crystal & symmetry & system & method & DOS near E_F (about ±0.4 eV) [states/eV per atom] \\
\hline
Pt5 S1 Se4 Te5 & P3m1 & (0001) in-plane biaxial strain of +1%, no out-of-plane cell relaxation & LDA & 0.377 \\